When CrAl4Cu8GeO14 [No. 8] is calculated with r2SCAN, the formation energy is -1.84 eV per atom.
When Mg2SiO4 [No. 164] is calculated with r2SCAN, the formation energy is -3.01 eV per atom. Experiment gives Mg2SiO4 (forsterite, Pnma) a formation enthalpy of -2176.9 kJ/mol (298 K).
We ran r2SCAN+rVV10 on Au3W2P5 [No. 166] and found that its formation energy is -0.09 eV per atom.
We ran r2SCAN on ZnSr4O5 [No. 12] and found that its formation energy is -2.69 eV per atom.